{"formula": "tetragonal PdSiSn2Sr", "sg": "No. 107", "xc": "PET-OMat-S (machine-learned potential)", "C44 [GPa]": 31.71, "Poisson's ratio (Hill)": 0.335, "longitudinal sound velocity v_l (polycrystalline) [km/s]": 3.823, "isotropic aggregate V_S [km/s]": 1.903, "elastic Debye temperature θ_D [K]": 220.4}
{"formula": "rhombohedral Ga4In3Sb7", "sg": "No. 160", "xc": "DFT (PBEsol)", "C44 [GPa]": 22.39, "Poisson's ratio (Hill)": 0.279, "estimated Vickers hardness (empirical correlation) [GPa]": 3.659, "longitudinal sound velocity v_l (polycrystalline) [km/s]": 3.748, "isotropic aggregate V_S [km/s]": 2.076, "elastic Debye temperature θ_D [K]": 218.9}
{"formula": "Cs2LiRhF6", "sg": "P-3m1", "xc": "PET-MAD-S 1.6 (machine-learned potential)", "C44 [GPa]": 6.93, "Poisson's ratio (Hill)": 0.304, "longitudinal sound velocity v_l (polycrystalline) [km/s]": 3.022, "isotropic aggregate V_S [km/s]": 1.603, "elastic Debye temperature θ_D [K]": 206.7}
{"formula": "tetragonal HfLaPd2", "sg": "No. 123", "xc": "MACE-MPA-0 (machine-learned potential)", "C44 [GPa]": 21.53, "Poisson's ratio (Hill)": 0.342, "longitudinal sound velocity v_l (polycrystalline) [km/s]": 3.309, "isotropic aggregate V_S [km/s]": 1.623, "elastic Debye temperature θ_D [K]": 195.3}
{"formula": "Al2TeSe4", "sg": "I4/m", "xc": "PBEsol+D3(BJ)", "C44 [GPa]": 25.08, "Poisson's ratio (Hill)": 0.184, "longitudinal sound velocity v_l (polycrystalline) [km/s]": 3.806, "isotropic aggregate V_S [km/s]": 2.368, "elastic Debye temperature θ_D [K]": 272.1}
{"formula": "tetragonal BiZr2", "sg": "No. 139", "xc": "PET-MAD-S 1.6 (machine-learned potential)", "C44 [GPa]": 22.44, "Poisson's ratio (Hill)": 0.357, "longitudinal sound velocity v_l (polycrystalline) [km/s]": 3.736, "isotropic aggregate V_S [km/s]": 1.760, "elastic Debye temperature θ_D [K]": 204.3}
{"formula": "cubic AlAu2", "sg": "No. 225", "xc": "r2SCAN meta-GGA", "C44 [GPa]": 22.64, "Poisson's ratio (Hill)": 0.424, "longitudinal sound velocity v_l (polycrystalline) [km/s]": 3.377, "isotropic aggregate V_S [km/s]": 1.223, "elastic Debye temperature θ_D [K]": 156.8}
{"formula": "cubic AgInLaMg", "sg": "No. 216", "xc": "DFT (PBEsol)", "C44 [GPa]": 26.13, "Poisson's ratio (Hill)": 0.345, "longitudinal sound velocity v_l (polycrystalline) [km/s]": 3.637, "isotropic aggregate V_S [km/s]": 1.769, "elastic Debye temperature θ_D [K]": 205.0}
{"formula": "SnGe7Si4", "sg": "P3m1", "xc": "GFN1-xTB (tight binding)", "C44 [GPa]": 23.45, "Poisson's ratio (Hill)": 0.326, "estimated Vickers hardness (empirical correlation) [GPa]": 4.178, "longitudinal sound velocity v_l (polycrystalline) [km/s]": 5.030, "isotropic aggregate V_S [km/s]": 2.554, "elastic Debye temperature θ_D [K]": 294.9}
{"formula": "In2Ga2AlAs5", "sg": "R3m", "xc": "DFT (PBEsol)", "C44 [GPa]": 29.69, "Poisson's ratio (Hill)": 0.274, "estimated Vickers hardness (empirical correlation) [GPa]": 5.030, "longitudinal sound velocity v_l (polycrystalline) [km/s]": 4.561, "isotropic aggregate V_S [km/s]": 2.545, "elastic Debye temperature θ_D [K]": 288.9}
{"formula": "cubic InIr2Mg", "sg": "No. 225", "xc": "DFT (PBEsol)", "C44 [GPa]": 118.0, "Poisson's ratio (Hill)": 0.293, "longitudinal sound velocity v_l (polycrystalline) [km/s]": 4.663, "isotropic aggregate V_S [km/s]": 2.522, "elastic Debye temperature θ_D [K]": 336.0}
{"formula": "CaCuB", "sg": "P-6m2", "xc": "PET-OMat-S (machine-learned potential)", "C44 [GPa]": 37.40, "Poisson's ratio (Hill)": 0.337, "longitudinal sound velocity v_l (polycrystalline) [km/s]": 5.382, "isotropic aggregate V_S [km/s]": 2.667, "elastic Debye temperature θ_D [K]": 353.1}